{"formula": "an O vacancy near the interface of monoclinic HfO2(001) on amorphous SiO2", "case": "0.5 Å into the monoclinic HfO2 from interface 2, total charge +2, reaction: H in the O vacancy + H on a nearby anion → the vacancy + H2", "xc": "HSE06", "remark": "one path at one site in one model; an end point may not be fully relaxed; more than one step, with one saddle converged; the path dips below its start; not checked against measurements", "energy barrier from the initial state to the transition state [eV]": 0.36}
{"formula": "O vacancy near the interface of HfO2/SiO2 on Si(001)", "case": "0.3 Å into the Si from interface 1, the upper (001) face of Si against SiO2, total charge 0, reaction: Si-Si + NH3 → Si-NH2 + H-Si", "xc": "HSE06", "remark": "one path at one site in one model; the molecule starts bonded to another atom; not checked against measurements", "energy barrier from the initial state to the transition state [eV]": 3.88, "ΔE_rxn [eV]": 2.53}
{"formula": "O vacancy near the interface of SiO2 on Si0.5Ge0.5(001) strained to Si", "case": "2.0 Å into the amorphous SiO2 from interface 1, total charge 0, reaction: Si-Si + HF → Si-F + H-Si", "xc": "r2SCAN", "remark": "one path at one site in one model; an end point may not be fully relaxed; more than one step, with one saddle converged; not checked against measurements", "energy barrier from the initial state to the transition state [eV]": 1.06}
{"formula": "an O dangling bond (backed by three Hf) near the interface of amorphous HfO2 on monolayer WS2", "case": "1.8 Å into the amorphous HfO2 from interface 1, total charge 0, reaction: O-H + H′2 → O-H′ + HH′", "xc": "HSE06+D3(BJ)", "remark": "one path at one site in one model; an end point may not be fully relaxed; more than one step, with one saddle converged; the path dips below its start; not checked against measurements", "energy barrier from the initial state to the transition state [eV]": 1.06}
{"formula": "a C dangling bond (backed by three C) near the interface of SiO2 on diamond(111)", "case": "0.7 Å into the diamond from interface 1, total charge 0, reaction: C• + H2O → C-OH + H", "xc": "RPBE", "remark": "one path at one site in one model; an end point may not be fully relaxed; not checked against measurements", "energy barrier from the initial state to the transition state [eV]": 3.39, "reverse energy barrier [eV]": 0.58, "ΔE_rxn [eV]": 2.81}
{"formula": "O vacancy near the interface of SiO2 on Si0.75Ge0.25(001) strained to Si", "case": "0.9 Å into the Si0.75Ge0.25 from interface 1, total charge 0, reaction: among the atoms of Si-Si + NH3, a step that breaks N-H and forms Si-H", "xc": "HSE06", "remark": "one path at one site in one model; a more direct path may be much lower; not checked against measurements", "energy barrier from the initial state to the transition state [eV]": 0.49, "reverse energy barrier [eV]": 0.83}
{"formula": "•C≡Si_3 centre near the polar-face 4H-SiC/SiO2 interface", "case": "0.8 Å into the 4H-SiC from interface 2, the C face, (000-1), of 4H-SiC against SiO2, total charge 0, reaction: C-H + NH3 → C-NH2 + H2", "xc": "r2SCAN", "remark": "one path at one site in one model; not checked against measurements", "energy barrier from the initial state to the transition state [eV]": 4.81, "reverse energy barrier [eV]": 3.10, "ΔE_rxn [eV]": 1.71}
{"formula": "an O vacancy near the interface of amorphous Al2O3 on SnO(001)", "case": "6.0 Å into the amorphous Al2O3 from interface 1, total charge +1, reaction: H in the O vacancy → the vacancy + H on a nearby anion", "xc": "r2SCAN+rVV10", "remark": "one path at one site in one model; not checked against measurements", "energy barrier from the initial state to the transition state [eV]": 2.57, "reverse energy barrier [eV]": 0.20, "ΔE_rxn [eV]": 2.37}
{"formula": "near-interface oxygen vacancy in a-Al2O3/a-SiO2", "case": "0.5 Å into the amorphous SiO2 from interface 1, total charge +2, reaction: H in the O vacancy + H on a nearby anion → the vacancy + H2", "xc": "HISS", "remark": "one path at one site in one model; an end point may not be fully relaxed; not checked against measurements", "energy barrier from the initial state to the transition state [eV]": 1.56}
{"formula": "an S vacancy near the interface of amorphous HfO2 on monolayer MoS2", "case": "1.5 Å into the monolayer MoS2 from interface 2, total charge +1, reaction: H in the S vacancy → the vacancy + H on a nearby anion", "xc": "HISS", "remark": "one path at one site in one model; not checked against measurements", "energy barrier from the initial state to the transition state [eV]": 1.76}
{"formula": "dangling bond of As3≡Ga• type near the GaAs(110)/HfO2 interface", "case": "1.0 Å into the GaAs from interface 2, the lower (110) face of GaAs against HfO2, total charge 0, reaction: Ga• + H2O → Ga-OH + H", "xc": "HSE06", "remark": "one path at one site in one model; the dangling bond's spin starts on another atom; the released atom ends up bonded, not free; the reactants have a lower arrangement; not checked against measurements", "energy barrier from the initial state to the transition state [eV]": 0.51, "ΔE_rxn [eV]": -0.41}
{"formula": "oxygen vacancy near the SiO2/Si(001) interface", "case": "0.0 Å into the Si from interface 1, total charge 0, reaction: among the atoms of Si-Si + HCl, a step that breaks Si-Si and Cl-H and forms Si-H, Si-H and Si-Cl", "xc": "r2SCAN", "remark": "one path at one site in one model; a more direct path may be much lower; not checked against measurements", "energy barrier from the initial state to the transition state [eV]": 1.11, "reverse energy barrier [eV]": 0.57}